Ga2 In1 Ti3 (P4/mmm, #123) by PET-OMAD-S (machine-learned potential) (remark: without LO-TO splitting) => highest optical phonon frequency at Γ 261 1/cm
C1 Hf1 Nb1 S1 (P-6m2, #187) by PBEsol (remark: without LO-TO splitting) => highest optical phonon frequency at Γ 647 1/cm
Ir1 S1 Sn1 (P21/c, #14) by SevenNet-0+D3(BJ) (machine-learned potential) (remark: without LO-TO splitting) => highest optical phonon frequency at Γ 346 1/cm
In4N2PAs (I-42m) by HSE06 (remark: without LO-TO splitting) => highest optical phonon frequency at Γ 477 1/cm
Ca2 Ga1 In1 N2 (P4mm, #99), at 3 GPa by HISS (remark: without LO-TO splitting) => highest optical phonon frequency at Γ 766 1/cm
LuGa2AlO6 (R-3) by r2SCAN (remark: without LO-TO splitting) => highest optical phonon frequency at Γ 699 1/cm
Pb2 S3 Sr1 (Immm, #71), on the lattice of Ba2SrS3 by PET-MAD-S 1.6 (machine-learned potential) (remark: without LO-TO splitting) => highest optical phonon frequency at Γ 180 1/cm
Nb1 V2 (Fd-3m, #227) by PBEsol (remark: without LO-TO splitting) => highest optical phonon frequency at Γ 360 1/cm
MgScPtRh (F-43m) by HISS (remark: without LO-TO splitting) => highest optical phonon frequency at Γ 309 1/cm
In2 Sb1 Te1 (P4/mmm, #123) by r2SCAN (remark: without LO-TO splitting) => highest optical phonon frequency at Γ 134 1/cm
C1 Si1 Sn6 (P3m1, #156) by HSE06 (remark: without LO-TO splitting) => highest optical phonon frequency at Γ 552 1/cm
stannite Cu2HgSnSe4 by r2SCAN (remark: without LO-TO splitting) => highest optical phonon frequency at Γ 229 1/cm